Computed values

[r2SCAN+rVV10] AlHMe2 adsorbed on hydroxylated anatase TiO2(001), with 4.7 terminal OH per nm², molecular adsorbate, areal density 0.78 nm⁻² (remark: the real surface's reconstruction is left out; at best metastable, as a reacted form is lower in r2SCAN+rVV10): length of the shortest adsorbate-to-surface H-Ti bond = 1.93 angstrom, length of the shortest adsorbate-to-surface Al-O bond = 1.85 angstrom, largest change in Al–H bond distance upon adsorption = 0.116 angstrom, largest change in Al–C bond distance upon adsorption = 0.011 angstrom